A film, in (0001) orientation, of TaNb2Co9 (~12 Å thick, indexed on the ordered crystal's axes, outermost Co replaced by Pt) was studied in GGA-PBEsol, where its mean nearest-neighbor separation equals 2.472 Å, its vertical height h between the lowest and highest atoms equals 10.87 Å and its nearest-neighbour separation between a substitutional atom and the host film equals 2.585 Å. A (110) film of Au4Si (about 8 Å thick, with Cd for the outermost Au) was studied in GGA-PBEsol, where its mean nearest-neighbor separation equals 2.496 Å, its vertical height h between the lowest and highest atoms equals 7.484 Å and its nearest-neighbour separation between a substitutional atom and the host film equals 2.755 Å. Within HSE, the (100) facet of Ra2GeO4 (I4/mmm, tetragonal) (10.1 Å slab) is found to have a mean nearest-neighbor separation of 2.133 Å, a separation of the film's two opposite outermost atomic planes of 8.225 Å and a separation of the closest pair of atoms of 1.812 Å. Within HSE, the (110) facet of CsPSSe2 (Immm, orthorhombic) (22.7 Å slab) is found to have a mean nearest-neighbor separation of 2.464 Å, a separation of the film's two opposite outermost atomic planes of 20.63 Å and a separation of the closest pair of atoms of 2.125 Å.